Simulation summary

compound & space group & system & functional & remark & result \\
\hline
ordered Sc0.5Al0.5N & Pna21 & - & HSE & - & calculated smallest direct gap 4.33 eV \\
niobium tungsten selenide NbW7Se16 & P-6m2 & - & r²SCAN+rVV10 & - & total magnetic moment per atom 0.00 μ_B/atom \\
titanium nitride Ti16N15 & Im-3m & nonmagnetic calculation & r²SCAN & - & calculated band gap 0.00 eV \\
thallium copper sulfide TlCu4S3 & P4/mmm & - & GGA-PBEsol & - & volume 16.8 Å³ per atom \\
IrSb & P63/mmc & (21-30) surface & r²SCAN & - & surface energy per unit area 1.10 J/m2 \\
SrSnGeO5 & C2/c & - & r²SCAN & - & volume 13.5 Å³ per atom \\
nickel gallium tin oxide Ni16GaSn15O48 & R3 & - & r²SCAN+U & the magnetic order is undecided & total magnetic moment per atom 0.39 μ_B/atom \\
intermetallic Li3LaPt2 (11-21) surface & P6/mmm & - & r²SCAN & - & vacuum work function 2.91 eV \\
calcium ruthenium oxide Ca2RuO4 & Pbca & - & r²SCAN+rVV10 & - & elastic shear modulus 45 GPa; modulus of elasticity in tension 124 GPa \\
Tb32CuPo31 & Pm-3m & - & r²SCAN+rVV10 & 4f moments left out & total magnetic moment per atom 0.00 μ_B/atom \\
SiBr2Cl & C2/m & - & r²SCAN & - & volume 34.8 Å³ per atom \\
Ga24Al7SbN32 & P1 & nonmagnetic calculation & r²SCANh & - & formation enthalpy -0.81 eV/atom \\
sodium aluminum antimonide Na7Al2Sb5 & P21/m & - & DD-r²SCANH with spin-orbit coupling & - & bandgap difference (lowest direct − fundamental, DD-r2SCANH) 0.18 eV \\
Sr15Cu8MgIr8O48 & P1 & - & r²SCAN & - & elastic shear modulus 54 GPa; modulus of elasticity in tension 143 GPa \\
Ag4In3Al(SeO4)8 & C2/m & - & r²SCANh & - & calculated fundamental gap including spin–orbit effects 2.67 eV; density ρ 4.75 g/cm3; ΔE vs. competing phases 7 meV atom⁻¹ \\
In36RuTe17Se18 & Cm & - & r²SCAN+rVV10 & - & formation enthalpy -0.47 eV/atom \\